Within rSCAN, MoCu [Pmmn, no. 59] (in the TaCu lattice) is found to have an average DOS within approximately ±0.2 eV of the Fermi level of 0.774 states/eV per atom and a ⟨vF⟩ of 3.622 10⁵ m/s.
FePd7 [Fm-3m, no. 225] was studied in PBEsol+SOC, where its average DOS within approximately ±0.2 eV of the Fermi level equals 1.367 states/eV per atom, its maximum local spin moment equals 3.323 μB and its maximum absolute m_orb over all atomic sites equals 0.080 μB.
OsOI2 [Immm] was studied in vdW-DF-cx, where its average DOS within approximately ±0.2 eV of the Fermi level equals 0.362 states/eV per atom and its ⟨vF⟩ equals 6.009 10⁵ m/s.
CaAg2GaGe [I4mm, no. 107] (in the SrAg2GaGe lattice) was studied in MS0, where its average DOS within approximately ±0.2 eV of the Fermi level equals 0.400 states/eV per atom.